Crystal	System	Theory	Remark	Result
the reaction CCHCHCHC* → CCHCHCC* + H* on Al/Sc-terminated Al3Sc(111)	-	RPBE//rev-vdW-DF2	a much lower path may exist	reaction barrier measured from the adsorbed reactant 1.37 eV
clean Ru(0001) surface	reaction Ru(EtCp)2 → C14H17Ru* + H* (by C-H scission; Ru(EtCp)2 = bis(ethylcyclopentadienyl)ruthenium) at a full inhibitor layer of trimethoxy(propyl)silane (bound by Si(nPr)(OMe)3 → SiC6H15O3* + ½ H2; 1.9 per nm²), less one molecule per cell,, 1.57 nm² supercell, gas pressure 10 Pa	transition-state theory on r²SCAN+rVV10	not checked against measurements; assumes that the H is carried off; with estimated vibrations	log10 of the net turnover frequency in s⁻¹ at 150 °C, neglecting competing reactions 4.2; log10 of the net turnover frequency in s⁻¹ at 250 °C, neglecting competing reactions 4.1; log10 of the net turnover frequency in s⁻¹ at 350 °C, neglecting competing reactions 4.1